Formula  Symmetry  System  Functional  Result
Cu2OSe  P-4m2, #115  under biaxial strain of +0.8% in the (001) plane  DFT-PBE  a-axis lattice constant 3.278 Å; c-axis length 5.848 Å; ρ_calc 5.866 g/cc; average nearest-neighbor distance 2.108 Å; shortest center-to-vertex distance in the Cu coordination polyhedron 2.009 Å; longest Cu–neighbour distance in the first coordination sphere 2.009 Å
Ag2PNS4  Cm, #8  under biaxial strain of +0.8% in the (001) plane  PBE+D3(BJ)  a-axis lattice constant 9.431 Å; unit-cell parameter b 3.515 Å; c-axis length 9.062 Å; ρ_calc 4.312 g/cc; average nearest-neighbor distance 2.029 Å; shortest center-to-vertex distance in the N coordination polyhedron 1.643 Å
AlMn6BSb  P-6, #174  FM state  DFT-PBE  a-axis lattice constant 6.590 Å; c-axis length 3.018 Å; ρ_calc 7.157 g/cc; average nearest-neighbor distance 2.297 Å
CoRuSi4  R-3m, #166  at a pressure of 1.5 GPa  DFT-r2SCAN  a-axis lattice constant 3.706 Å; c-axis length 20.51 Å; ρ_calc 5.560 g/cc; average nearest-neighbor distance 2.298 Å
HfVSSe3  P3m1, #156  -1% axial strain in the [11-20] direction  PBE+D3(BJ)  a-axis lattice constant 3.520 Å; c-axis length 11.74 Å; ρ_calc 6.611 g/cc; average nearest-neighbor distance 2.530 Å; shortest center-to-vertex distance in the Hf coordination polyhedron 2.505 Å; longest Hf–neighbour distance in the first coordination sphere 2.646 Å
In2PBr  P-6m2, #187  -  rev-vdW-DF2  a-axis lattice constant 4.185 Å; c-axis length 18.79 Å; ρ_calc 3.968 g/cc; average nearest-neighbor distance 2.730 Å
TiMo2ReTe8  P-6m2  -  rev-vdW-DF2  a-axis lattice constant 3.619 Å; c-axis length 27.64 Å; ρ_calc 7.666 g/cc; average nearest-neighbor distance 2.743 Å; shortest center-to-vertex distance in the Mo coordination polyhedron 2.747 Å; longest Mo–neighbour distance in the first coordination sphere 2.757 Å
Sn2NiFe  P6/mmm, #191  at a pressure of 3 GPa  DFT-PBEsol  a-axis lattice constant 5.182 Å; c-axis length 8.549 Å; ρ_calc 8.819 g/cc; average nearest-neighbor distance 2.590 Å; shortest center-to-vertex distance in the Sn coordination polyhedron 2.589 Å; longest Sn–neighbour distance in the first coordination sphere 2.628 Å